Calculated properties

rev-vdW-DF2 predicts that an aluminum-for-silicon substitution in trigonal InSiS₃ (P3̄1m) (1/6 substitution) (remark: doubtful: the cell isn't fully relaxed) has a net spin magnetic moment per cell of 0.924 μ_B and a highest spin magnetic moment among all atomic sites of 0.116 μ_B.

r²SCAN+SOC predicts that a neutral vacancy on the vanadium sublattice (site 1 of 2) in rhombohedral V₃HfC₄ (R3̄m) (32-atom host supercell, chemical potentials taken from the elemental phases) (remark: doubtful: it includes the strain energy of another functional's geometry) has an E_f of 5.97 eV.

PET-OMat-S (machine-learned potential) predicts that monoclinic ordered Hf₀.₇₅Zr₀.₂₅N (C2/c) has a volume of 11.8 Å^3/atom.

r2SCAN predicts that a neutral Rh vacancy (5-fold site) in SrRh2Sn2 (P4/nmm) (30-atom cell, from the pure elements) has an E_f of 1.16 eV.